First-principles data

According to r2SCAN meta-GGA, a Ga atom (bonded to 5 O; 3.37 Å from the defect) at an O vacancy (charge 0; the missing O was bonded to 2 In and 1 Ga; nearest metals In at 1.7 Å, In at 2.1 Å, Ga at 2.4 Å, Ga at 3.1 Å and Ga at 3.4 Å) in amorphous InGaZnO4 (cooled at 270 K/ps) (remark: such values missed their lab check; a learned potential made the glass; the structure isn't a minimum in HSE06) has a gallium-71 quadrupolar coupling C_Q of 12.3 MHz and an electric-field-gradient (EFG) asymmetry η of 0.35.
At the transition-state theory on r2SCAN+rVV10 level, the reaction SiMe3(NMe2) → SiMe3* + NMe2* (opening one of the surface's Si-O bonds; SiMe3(NMe2) = (dimethylamino)trimethylsilane) on (101) surface of α-cristobalite SiO$_2$ at a coverage of 4.9 OCH$_3$ nm⁻² (surface cell area 1.63 nm², p = 10 Pa) (remark: this method missed its lab check on sticking probabilities; a lower path may exist; a lower, reacted state exists; with estimated vibrations) shows a lg(A/s⁻¹) for the forward reaction of the adsorbed reactant, T = 250 °C of 8.8 and a log10(k/s⁻¹) from the adsorbed state at 250 °C of -21.0.